Computed values

We ran HSE06 on the Va$_\text{Ge}$[0] defect (site 3 of 3) in Ni$_{2}$Pt$_{3}$Ti$_{5}$Ge$_{5}$ [C2, #5] (30-atom cell, from the pure elements) (remark: doubtful: it includes the strain energy of another functional's geometry) and found that its formation energy is 4.7 eV.
We ran r²SCAN on a neutral Ge vacancy in Hf4AuGeN2 [P-6m2] (32-atom cell) and found that its density of states within about 0.4 eV of the Fermi level is 0.393 states/eV per atom.
We ran PET-OMat-S (machine-learned potential) on the Va$_\text{Y}$[0] defect in Bi$_{2}$AuY [P4/mmm, #123] (32-atom cell, from the pure elements) and found that its formation energy is 1.6 eV.
When Pd$_{2}$Co [I4/mmm, #139] is calculated with GGA-PBEsol, the net magnetic moment is 0.9 μB/atom.
When Al$_{2}$In$_{2}$PSb$_{3}$ [Cmm2, #35] is calculated with r²SCAN, the hole mass (harmonic mean over directions) is 0.146 m_e, the shear modulus (Hill average) is 29.60 GPa, the Young's modulus (Hill average) is 75.33 GPa, the Poisson's ratio (Hill average) is 0.273, the Vickers hardness (empirical estimate) is 4.469 GPa and the longitudinal speed of sound in a polycrystal is 4.460 km/s.
When a neutral Ga-on-Al antisite in Ga2AlAs3 [P21] (72-atom cell, from the pure elements) is calculated with r²SCAN, the formation energy is 0.3 eV.
We ran r2SCAN+rVV10 on GaZn$_{3}$Cu [Cmcm, #63] and found that its formation energy is 0.0 eV/atom.
We ran HSEsol on the GaSc$_{5}$N$_{6}$ (0 1 0) surface [C2/m, #12] (14.1 Å film) and found that its ionization energy is 3.9 eV.
We ran HSE06 on Al$_{3}$GaP$_{3}$As [Amm2, #38] and found that its calculated widest gap near the Fermi level is 1.955 eV and its calculated gap between filled and empty levels is 1.955 eV.
When Al2TeSeS3 [No. 8] is calculated with rev-vdW-DF2 (remark: doubtful: the cell and its end members may not have kept one structure), the energy of mixing from Al2Te2S3 and Al2Se2S3 in the C2/m structure is -4.151 meV/atom.
When the AlCr$_{4}$ (1 1 0) surface [I4/m, #87] (4.5 Å film) is calculated with GGA-PBEsol (remark: doubtful), the net magnetic moment is 0.2 μB/atom.
When the Pd$_{6}$Ca$_{2}$As$_{3}$ (10$\bar{1}$0) surface [P$\bar{6}$2m, #189] (6.3 Å film) is calculated with r2SCAN+SOC (remark: doubtful: it includes the strain energy of another functional's geometry), the surface energy is 1.0 J/m2.